DFT results

LAK on r2SCAN geometries gives an O atom (bonded to 2 Ga and 1 Zn; 2.02 Å from the defect) at interstitial H (charge +1; as a hydroxyl; nearest metals In at 2.6 Å, Zn at 2.7 Å, In at 2.8 Å, In at 2.8 Å and Ga at 2.9 Å) in amorphous indium gallium zinc oxide with an atomic ratio of In:Ga:Zn = 5:1:6 (remark: such values missed their lab check; a learned potential made the glass) a ¹⁷O C_Q of 4.17 MHz.